* O3-NiO₂: r2SCAN+U elastic shear modulus 44 GPa, tensile modulus 108 GPa
* monoclinic ZrNb₅C₅ [C2/m]: DFT-r2SCAN elastic shear modulus 166 GPa, tensile modulus 409 GPa